Simulation summary

gas-phase bond fission of InCl$_{2}$Br yielding InCl$_{2}$ + Br | CCSD(T)//ωB97X-D3(BJ) (remark: not checked against measurements) | energy required to break the bond at T = 0 K: 3.19 eV
gas-phase dissociation Rh(thd)(CO)2 → Rh(thd)(CO) + CO, thd: 2,2,6,6-tetramethyl-3,5-heptanedionato | PBE0-D3(BJ)//ωB97X-D3(BJ) (remark: not checked against measurements) | energy required to break the bond at T = 0 K: 2.31 eV
gas-phase bond fission of InCl$_{2}$(NH$_{2}$) yielding InCl(NH$_{2}$) + Cl | PBE0-D3(BJ)//ωB97X-D3(BJ) (remark: not checked against measurements) | energy required to break the bond at T = 0 K: 3.78 eV
gas-phase dissociation GeCl3(OSiMe3) → GeCl3 + OSiMe3 | PBE0-D3(BJ)//ωB97X-D3(BJ) (remark: not checked against measurements) | energy required to break the bond at T = 0 K: 4.23 eV